Simulation summary

formula & symmetry & case & functional & remark & result \\
\hline
Ti5Si3 & P63/mcm & germanium-for-titanium substitution, most stable of the symmetry-inequivalent sites, chemical-potential limits from the pure elements or the onset of spontaneous vacancies, other compounds neglected & DFT-r2SCAN & not checked against measurements & solution energy (Ti-rich, Ge from bulk Ge) 2.35 eV; solution energy (Si-rich, Ge from bulk Ge) 1.05 eV \\
MoP & P-6m2 & Rh on Mo's site, rich limits set by the pure elements or spontaneous vacancies, ignoring other compounds & PBEsol on r²SCAN geometries & not checked against measurements & solution energy (Mo-rich, Rh from bulk Rh) 1.19 eV; solution energy (P-rich, Rh from bulk Rh) -0.34 eV \\